{"compound": "double perovskite La₂FeCoO₆", "space_group": "R3̄", "system": "uniaxial [0001] strain of -1.5%", "method": "r2SCAN", "unit cell dimension a [angstrom]": 5.514, "unit cell dimension c [angstrom]": 12.99, "ρ [g/cc]": 7.118, "⟨d_NN⟩ [angstrom]": 2.031, "shortest La–X distance (X in the first shell) [angstrom]": 2.437, "longest La–X distance (X = first-shell neighbor) [angstrom]": 2.726}
{"compound": "Sr2ZrPbO6", "space_group": "Pmna", "method": "PBEsol", "volume per atom [Å3/atom]": 14.2}
{"compound": "KLaSn2O6", "space_group": "I-42m", "method": "MACE-MPA-0 (machine-learned potential)", "remark": "without LO-TO splitting", "highest optical phonon frequency at Γ [cm-1]": 697}
{"compound": "BaRhSO6", "space_group": "P312", "system": "+0.75% shear strain between [0001] and [11-20]", "method": "r2SCAN", "net magnetic moment μ [μB/atom]": 0.11}
{"compound": "Sc₂FeGaC", "space_group": "P4/mmm", "method": "PBEsol", "volume per atom [Å3/atom]": 14.6}
{"compound": "LaCu₂Ga₂", "space_group": "P4/nmm", "system": "in the unit cell of LaIr₂Ga₂", "method": "PET-OMat-S (machine-learned potential)", "Hill-averaged shear modulus G_H [GPa]": 21.11, "modulus of elasticity (Hill average) [GPa]": 57.56, "stiffness matrix element C11 [GPa]": 119.5, "stiffness matrix element C12 [GPa]": 34.52, "stiffness matrix element C13 [GPa]": 59.75, "stiffness matrix element C33 [GPa]": 86.02}
{"compound": "Hf₂Ga₂C", "space_group": "R3̄m", "method": "rMS-RPBEl", "DOS near E_F (about ±0.2 eV) [states/eV per atom]": 0.424}
{"compound": "FeCo₂Si", "space_group": "P4/mmm", "method": "PBEsol", "volume per atom [Å3/atom]": 10.7}